Calculated properties

## Ta<sub>2</sub>W<sub>3</sub>Si<sub>10</sub> (C2/m, #12)
r²SCAN results
smallest interatomic separation: 2.605 Å

## La<sub>2</sub>AgP<sub>2</sub>O (C2/m, #12)
HSE06 results
smallest interatomic separation: 2.211 Å

## CrFe<sub>5</sub>Ni<sub>6</sub> (C2/m, #12)
PBEsol results
remark: doubtful
smallest interatomic separation: 2.426 Å

## Ca6S5 (C2/m)
HSE06 results
smallest interatomic separation: 2.841 Å